First-principles data

Q: What does rSCAN give for rhombohedral GeMgSSe (R3m) (remark: doubtful: it includes the strain energy of another functional's geometry)?
A: The formation energy is -0.80 eV/atom.

Task: estimate the PET-OMat-S (machine-learned potential) result for tetragonal Cr<sub>3</sub>PSi (P-42<sub>1</sub>m).
Answer: formation energy 0.09 eV/atom

Task: estimate the r²SCAN result for trigonal ordered Cd<sub>0.875</sub>Hg<sub>0.125</sub>Se (P3m1).
Answer: formation energy -0.69 eV/atom

Q: What does optB88-vdW give for CrTaS4 (P-6m2)?
A: The formation energy is -1.07 eV/atom.

Task: estimate the GGA-PBE result for trigonal As<sub>2</sub>GaIn<sub>2</sub>P (P3m1).
Answer: formation energy -0.27 eV/atom

Q: What does PW91 give for tetragonal LuO<sub>6</sub>Sc<sub>2</sub>Y (P4/mmm) (remark: doubtful: it includes the strain energy of another functional's geometry)?
A: The formation energy is -3.10 eV/atom.

Q: What does PET-MAD-S 1.6 (machine-learned potential) give for Hf3Zr2N5 (R-3m)?
A: The formation energy is -1.94 eV/atom.

Task: estimate the SevenNet-0 (machine-learned potential) result for Li6Hf2Se7 (C2/c).
Answer: formation energy -1.27 eV/atom

Task: estimate the SCAN result for hexagonal Co<sub>6</sub>MgP<sub>4</sub> (P-6m2) (remark: doubtful: it includes the strain energy of another functional's geometry).
Answer: formation energy -0.57 eV/atom

Q: What does GGA-PBEsol give for trigonal Cu<sub>3</sub>GaIn<sub>2</sub>O<sub>6</sub> (P-3m1)?
A: The formation energy is -1.22 eV/atom.

Task: estimate the GGA-PBEsol result for cubic Ba<sub>2</sub>O<sub>6</sub>TiZr (Fm-3m).
Answer: formation energy -3.30 eV/atom

Q: What does SevenNet-l3i5 (machine-learned potential) give for CoPt2Ni (I-4m2)?
A: The formation energy is -0.10 eV/atom.

Task: estimate the LAK result for tetragonal HfO<sub>4</sub>Sn (P-4m2).
Answer: formation energy -2.88 eV/atom

Task: estimate the r²SCAN result for orthorhombic CGeSiSn (Pmn2<sub>1</sub>) (remark: doubtful: it includes the strain energy of another functional's geometry).
Answer: formation energy 0.24 eV/atom

Task: estimate the DFT-LDA result for tetragonal C<sub>2</sub>In<sub>2</sub>Sc<sub>3</sub>Sr<sub>3</sub> (P-4m2).
Answer: formation energy -0.18 eV/atom

Q: What does DFT-LDA give for trigonal Cd<sub>4</sub>SSe<sub>2</sub>Te (P3m1) (remark: doubtful: it includes the strain energy of another functional's geometry)?
A: The formation energy is -0.48 eV/atom.